Computed values

compound & case & theory & remark & core-electron binding energy shift ΔCEBE of Zn 2p from the Zn mean in the defect-free film [eV] \\
\hline
amorphous InGaZnO4 & Zn atom (neighbours O at 1.94, 2.04 and 2.10 Å; H at 1.66 Å; nearest metal Ga at 3.00 Å; 1.59 Å from the defect) at an O vacancy holding one H (charge -1; as H on metal; the missing O was bonded to 2 In and 2 Zn; nearest metals Zn at 1.6 Å, Zn at 2.2 Å, In at 2.3 Å, In at 2.6 Å and Zn at 3.1 Å) & HSE06 ΔSCF on r2SCAN geometries & not checked against measurements; a learned potential made the glass; it may ionize in a larger cell; metals trap two of the electrons, and in HSE06 such forms are almost never as stable as charge +1; includes a lasting rearrangement of the glass; without the cell's charged background, about 0.2 eV higher per unit of positive charge & 0.53 \\